First-principles data

crystal; space group; system; theory; remark; lowest principal component of the activation elastic dipole tensor, transition state minus the orientation average of the ground state (positive if the crystal expands) [eV]; middle principal value of the elastic dipole difference between the transition state and the orientational average of the ground state, positive for expansion [eV]; largest principal value of the saddle-point elastic dipole tensor relative to the orientationally averaged ground-state dipole tensor (positive for lattice expansion) [eV]
disilicon dinitride oxide; No. 36; Cr diffusing interstitially, path: the lowest for long-range travel along one line, charge +2; r²SCAN; "a rival form or path lies close; the supercell may bias an open shell's anisotropy; not checked against measurements"; -2.6; 1.1; 1.6